Simulation summary

tetragonal (P4mm) PbZr0.5Ti0.5O3(001) sandwiched between short-circuited Ir(001) electrodes, 16 cation planes thick, ending in (Zr,Ti)O2 below and PbO above, ordered alloy, fcc Ir strained to fit the film, abrupt single-domain model, polarized away from the top interface, planes counted from the interface that the polarization points away from by r2SCAN+rVV10 (remark: not checked against measurements) → out-of-plane polar cation-anion offset in cation plane 7 0.42 Å, out-of-plane polar cation-anion offset in cation plane 8 0.31 Å, out-of-plane polar cation-anion offset in cation plane 9 0.41 Å, out-of-plane polar cation-anion offset in cation plane 10 0.31 Å, out-of-plane polar cation-anion offset in cation plane 11 0.41 Å, out-of-plane polar cation-anion offset in cation plane 12 0.31 Å
hexagonal wurtzite Al0.86Sc0.14N(0001) slab between the N-terminated (111) surfaces of two VN electrodes shorted together, 8 cation planes thick, ordered alloy with zigzag chains of the rarer cation, rock-salt VN strained to fit the film, abrupt single-domain model, planes counted from the interface that the polarization points away from by r2SCAN+rVV10 (remark: not checked against measurements; an electrode reconstructed) → out-of-plane polar cation-anion offset in cation plane 7 0.56 Å, out-of-plane polar cation-anion offset in cation plane 8 0.60 Å
a shorted capacitor of wurtzite Al0.75Y0.25N (0001) between Zr(0001) electrodes, 8 cation planes thick, ordered alloy with zigzag chains of the rarer cation, hcp Zr strained to fit the film, single domain, planes counted from the interface that the polarization points away from by r2SCAN+rVV10 (remark: not checked against measurements; an interface reacted) → out-of-plane polar cation-anion offset in cation plane 7 0.61 Å, out-of-plane polar cation-anion offset in cation plane 8 0.60 Å
wurtzite Al0.67Sc0.33N(0001) thin-film capacitor with its top and bottom Mo(110) electrodes shorted together, 8 cation planes thick, ordered alloy with zigzag chains of the rarer cation, bcc Mo strained to fit the film, abrupt single-domain model, with Ta in place of the metal of the electrode's first plane at its top interface, polarized toward the top interface, planes counted from the interface that the polarization points away from by r2SCAN+rVV10 (remark: not checked against measurements) → out-of-plane polar cation-anion offset in cation plane 7 0.51 Å, out-of-plane polar cation-anion offset in cation plane 8 0.55 Å
shorted MIM capacitor with a wurtzite GaN(0001) layer and SrVO3(001) electrodes (VO2 termination), 8 cation planes thick, cubic perovskite SrVO3 strained to fit the film, abrupt single-domain model, planes counted from the interface that the polarization points away from by r2SCAN+rVV10 (remark: not checked against measurements; an electrode reconstructed) → out-of-plane polar cation-anion offset in cation plane 7 0.61 Å, out-of-plane polar cation-anion offset in cation plane 8 0.61 Å
wurtzite Al0.86B0.14N(0001) thin-film capacitor with its top and bottom Rh(111) electrodes shorted together, 8 cation planes thick, ordered alloy with zigzag chains of the rarer cation, fcc Rh strained to fit the film, abrupt single-domain model, planes counted from the interface that the polarization points away from by r2SCAN+rVV10 (remark: not checked against measurements) → out-of-plane polar cation-anion offset in cation plane 7 0.54 Å, out-of-plane polar cation-anion offset in cation plane 8 0.58 Å
a shorted capacitor of tetragonal (P4mm) PbTiO3 (001) between Pt(001) electrodes, 17 cation planes thick, ending in TiO2, fcc Pt strained to fit the film, abrupt single-domain model, with Al in place of all the outermost cations at its top interface, polarized toward the top interface, reached by spontaneous reversal from the opposite polarity, planes counted from the interface that the polarization points away from by r2SCAN+rVV10 (remark: not checked against measurements) → out-of-plane polar cation-anion offset in cation plane 7 0.28 Å, out-of-plane polar cation-anion offset in cation plane 8 0.36 Å, out-of-plane polar cation-anion offset in cation plane 9 0.28 Å, out-of-plane polar cation-anion offset in cation plane 10 0.36 Å, out-of-plane polar cation-anion offset in cation plane 11 0.28 Å, out-of-plane polar cation-anion offset in cation plane 12 0.36 Å